1. rhombohedral InGaZnO₄ (R3m) with Zr substituting for 25% of the Ga (3.1×10²¹ dopants per cm³), crystalline, separate Ga and Zn layers, periodic dopants (q = 0), undoped r2SCAN cell, w/o SOC: r2SCAN (remark: not checked against measurements) mean energy of the Zr d level in the conduction band (above the valence band edge) 5.10 eV, bottom of the Zr d level in the conduction band (above the valence band edge) 4.67 eV, top of the Zr d level in the conduction band (above the valence band edge) 5.55 eV, filling of the Zr d level in the conduction band 0.0 %, share on Zr of the Zr d level in the conduction band 60 %
2. a free-standing (211) film of 5 cation layers cut from antipolar orthorhombic (Pbca) HfO2, indexed on a 10.0 × 5.2 × 5.0 Å cell, at -1.5% biaxial strain, bare: r2SCAN+rVV10 (remark: this method missed its lab check) change from the bulk in the spacing between cation layers 1 and 2 (counted from the surface, mean of both faces) 0.5 %, change from the bulk in the spacing between cation layers 2 and 3 (counted from the surface, mean of both faces) 0.2 %
3. gas-phase reaction CoCl2(tmeda) → CoCl(tmeda) + Cl, tmeda: tetramethylethylenediamine: PBE0-D3(BJ) bond dissociation enthalpy at 298 K 423.4 kJ/mol, reaction entropy at 298 K and 1 bar 141 J/(mol K)
4. dissociative electron attachment to gas-phase GeCl₂(NH₃) giving GeCl(NH₃)⁻ (a weakly bound complex of fragments) + Cl: r2SCAN-D4//ωB97X-D3(BJ) (remark: not checked against measurements) thermochemical threshold energy at 0 K 3.36 eV
5. ionizing collision of an electron with a free PHBr₂ molecule producing PHBr + Br⁺ + 2e: B2GP-PLYP-D3(BJ)//ωB97X-D3(BJ) (remark: not checked against measurements) thermochemical threshold energy at 0 K 14.28 eV
6. O vacancy near the interface of HfO₂/SiO₂ on Si(001), in HfO₂ (amorphous), distance 3.5 Å to the first SiO₂–HfO₂ boundary, interface 2, site with 3-fold hafnium coordination: HSE06 (remark: one site in one model; a metastable level; the glass itself may hold the carrier; a nearby site is lower; a lower state of another sort isn't counted; this method missed its lab check) mass-weighted displacement ΔQ between the charge states (+1/0) 3.6 amu^½ Å
7. a-InGaZnO (In:Ga:Zn = 4:2:3), metal atom (of those within 4 Å) whose 1s level changes most at an O vacancy (charge +2): r2SCAN ΔSCF (remark: not checked against measurements; a learned potential made the glass; some sites include a lasting rearrangement of the glass) scatter (1σ) of the core-level In 3d binding-energy shift (over 8 sites where that is In) 0.12 eV
8. gaseous RuF2(OH), name: difluoro(hydroxo)ruthenium: ωB97M-V//ωB97X-D3(BJ) (remark: not checked against measurements; a ground state's spin is unsure; not a one-electron transition, so may not be a spectrum's first strong band) anion vertical detachment energy 3.18 eV
9. N_O defect in a-In-Zn-O (In/Zn = 1/5), site: O, original coordination: 2 Zn (2.08, 2.08 Å) + 2 In (2.20, 2.31 Å), Fermi level: CBM, reference states: ½N₂ and ½O₂: r2SCAN (remark: a learned potential made the glass; not checked against measurements, and a related check on crystals missed; one site in one model) formation energy (charge +1) 5.10 eV, formation energy (charge -1) 4.11 eV
10. bare Cu(111), reaction C4H10N* + H2O → BuNH2 + OH* at a full inhibitor layer of butylamine (bound by BuNH2 → C4H10N* + ½ H2; 6.1 per nm²), 1.48 nm² cell: rev-vdW-DF2//r2SCAN+rVV10 (remark: r2SCAN+rVV10 missed its lab check on layers' densities and losses) reaction energy (from the separated reactants to the adsorbed products) -0.26 eV, reaction energy (from the separated reactants to the separated products) 0.31 eV, desorption energy of the gaseous product 0.56 eV
11. amorphous SiO₂ with 4.1 OH/nm², band of the Si-O stretch of OH bonded to Si (mixed with the motion of the slab's own bonds; the higher in wavenumber of 2 such; one mode per cell) at the reacting site before the step O-H* + SiHCl3 → O-SiHCl2* + HCl, 1.5 nm² supercell: r2SCAN+rVV10 (remark: not checked against measurements; one small patch, and a learned potential made the glass) infrared intensity (per cell, field normal to the surface) 59 km/mol
12. clean Mo(110), reaction imidazole → C3H3N2* + H* (by C-H scission), 1.12 nm² supercell, gas pressure 10 Pa: transition-state theory on optB88-vdW//r2SCAN+rVV10 (remark: r2SCAN+rVV10 missed its lab check on sticking probabilities; an upper limit; no saddle was found) log10 of the reaction probability per collision (250 °C) 0.0